Computed values

crystal & system & functional & remark & result \\
\hline
chlorine interstitial defect in a-In-Ga-O, In/Ga = 1/2 & E$_F$ = E$_{CBM}$, with respect to ½Cl$_2$, site geometry at charge -1: chloride ion, d(Cl–Ga) = 2.27 and 2.61 Å & DD-PBE0 & a learned potential made the glass; not checked against measurements; one site in one model & formation energy in charge state -1 -0.98 eV \\
Sc(CH3NC(CH3)NCH2)(Me-amd) adsorbed on Al/Sc-terminated Al3Sc(111) & Me-amd: N,N'-dimethylacetamidinate & rev-vdW-DF2 & this method missed its lab check & formation energy referenced to solid Sc and gas-phase CH$_4$, NH$_3$ and H$_2$ 4.72 eV \\
CHCHC(CC)CHCHCC/Ru(0001) & - & rev-vdW-DF2 & this method missed its lab check & formation energy relative to CH$_4$(g) and H$_2$(g) 9.55 eV \\
SiHF$_2$ on Si-terminated tetragonal WSi$_2$(112) & - & rev-vdW-DF2 & this method missed its lab check & ΔE$_f$ (vs. HF(g), SiH$_4$(g), H$_2$(g)) -3.26 eV \\